Simulation summary

Q: What does SG4 give for MgTi5 (P-6m2)?
A: The density of states within about 0.2 eV of the Fermi level is 1.040 states/eV per atom.

Q: What does DFT-r2SCAN give for the (100) surface plane of Zr4NiCu (I422) (film 13.1 angstroms in thickness) (remark: doubtful: the average over energy may be far from the value at the Fermi level itself, and can even change the other way)?
A: The density of states within about 0.2 eV of the Fermi level is 1.055 states/eV per atom.